DFT results

| Compound | Space group | Method | Remark | Result |
|---|---|---|---|---|
| Sr2AsBr | R-3m | r2SCAN | - | hole effective mass (harmonic mean over directions) 0.703 m0 |
| triclinic InPS3Se | P1, No. 1 | PBEsol+D3(BJ) | - | hole effective mass (harmonic mean over directions) 0.775 m0 |
| NaAsS2 | C2/c | PBEsol | - | hole effective mass (harmonic mean over directions) 1.240 m0; shear modulus (VRH average) 15.29 GPa; Hill Young's modulus E_H 38.36 GPa; isotropic Poisson ratio (VRH) 0.254; v_L (polycrystal) 3.875 km/s |
| tetragonal Ca2SrZr2O7 | I4/mmm, No. 139 | r²SCAN+D3(BJ) | - | hole effective mass (harmonic mean over directions) 1.383 m0 |
| MgZn2P2 | P-3m1 | TM | doubtful: the cell isn't fully relaxed | hole effective mass (harmonic mean over directions) 0.350 m0 |
| rhombohedral RbAuF6 | R-3, No. 148 | PBEsol | - | hole effective mass (harmonic mean over directions) 4.625 m0; shear modulus (VRH average) 6.56 GPa; Hill Young's modulus E_H 16.75 GPa; elastic modulus C11 22.02 GPa; elastic modulus C12 7.12 GPa |
| rhombohedral ordered In0.75Ga0.25S | R3m, No. 160 | r²SCAN+D3(BJ) | - | hole effective mass (harmonic mean over directions) 0.386 m0 |
| tetragonal LaTi2TaO8 | I-4m2, No. 119 | PBEsol | doubtful | hole effective mass (harmonic mean over directions) 1.252 m0 |
| ZrPt2Se5Te | Cm | r²SCAN+SOC | - | hole effective mass (harmonic mean over directions) 0.609 m0 |
| CsNaS | P63/mmc | LDA | doubtful | hole effective mass (harmonic mean over directions) 0.655 m0 |
| orthorhombic Cs2PdO2 | Cmc21, No. 36 | PBEsol | - | hole effective mass (harmonic mean over directions) 1.893 m0; shear modulus (VRH average) 17.46 GPa; Hill Young's modulus E_H 47.36 GPa; isotropic Poisson ratio (VRH) 0.356; v_L (polycrystal) 3.413 km/s |
| tetragonal ordered Ba0.25Sr0.75S | P4/mmm, No. 123 | r2SCAN | - | hole effective mass (harmonic mean over directions) 0.582 m0 |
| Cs2La2ZnCdSe6 | Amm2 | r²SCAN+D4 | - | hole effective mass (harmonic mean over directions) 0.724 m0 |
| monoclinic Sc2Se3 | P21/m, No. 11 | LDA | - | hole effective mass (harmonic mean over directions) 0.332 m0; shear modulus (VRH average) 27.65 GPa; Hill Young's modulus E_H 69.61 GPa; isotropic Poisson ratio (VRH) 0.259; v_L (polycrystal) 4.222 km/s |
| NaLiSn2Cl6 | R3 | LDA | - | hole effective mass (harmonic mean over directions) 1.670 m0 |
| rhombohedral Al6BP7 | R3m, No. 160 | r2SCAN | - | hole effective mass (harmonic mean over directions) 0.382 m0 |
| orthorhombic BeHg3Se2Te2 | Cmm2, No. 35 | r2SCAN | - | hole effective mass (harmonic mean over directions) 0.688 m0 |
| monoclinic Na2ThPbSeS3 | Pm, No. 6 | r²SCAN+SOC | - | hole effective mass (harmonic mean over directions) 0.818 m0 |
| tetragonal GaAl6Sb7 | I-4m2, No. 119 | mTASK | - | hole effective mass (harmonic mean over directions) 0.215 m0 |
| orthorhombic ordered Hg0.5Zn0.5S | Pna21, No. 33 | r²SCAN+rVV10 | - | hole effective mass (harmonic mean over directions) 0.306 m0 |
| CaAg2GeS4 | I222 | r2SCAN | - | hole effective mass (harmonic mean over directions) 0.411 m0 |
| cubic Rb2LiAlCl6 | Fm-3m, No. 225 | PBEsol | doubtful | hole effective mass (harmonic mean over directions) 1.244 m0 |
| tetragonal Sr3Sc2Cu2O5Se2 | I4/mmm, No. 139 | r²SCAN+D3(BJ) | - | hole effective mass (harmonic mean over directions) 0.940 m0 |
| rhombohedral ordered Mg0.5Hg0.5O | R-3m, No. 166 | MS0 | - | hole effective mass (harmonic mean over directions) 1.396 m0 |
| monoclinic Pb2HgSn3Se6 | C2/m, No. 12 | PBEsol | doubtful: the gap is so narrow that the bands may be inverted | hole effective mass (harmonic mean over directions) 0.313 m0 |
| tetragonal LiNa2AgI4 | I-42m, No. 121 | PBEsol | - | hole effective mass (harmonic mean over directions) 2.111 m0; shear modulus (VRH average) 2.05 GPa; Hill Young's modulus E_H 5.89 GPa; elastic modulus C11 16.69 GPa; elastic modulus C12 14.16 GPa; elastic modulus C13 14.59 GPa |
| tetragonal ScInAl2N4 | P-4m2, No. 115 | PBEsol | - | hole effective mass (harmonic mean over directions) 0.992 m0; shear modulus (VRH average) 67.74 GPa; Hill Young's modulus E_H 179.2 GPa; elastic modulus C11 299.4 GPa; elastic modulus C12 64.87 GPa |
| orthorhombic MgLa2O4 | Imma, No. 74 | r2SCAN | doubtful | hole effective mass (harmonic mean over directions) 1.508 m0 |
| rhombohedral PbSn4Te5 | R-3m, No. 166 | BLYP | doubtful | hole effective mass (harmonic mean over directions) 0.089 m0 |
| Sb8Te5S7 | Pm | r²SCAN+D3(BJ) | - | hole effective mass (harmonic mean over directions) 0.590 m0; highest zone-center phonon frequency of the computed cell 319.5 cm-1; energy relative to the composition-weighted average of Sb2S3 and Sb2Te3 in their Pnma forms 39.40 meV/atom |
| tetragonal BaRaPb2F8 | P4/mmm, No. 123 | SCAN | - | hole effective mass (harmonic mean over directions) 2.933 m0 |
| tetragonal PtZnSi4N4 | P42/mcm, No. 132 | r²SCAN+rVV10 | doubtful | hole effective mass (harmonic mean over directions) 2.670 m0 |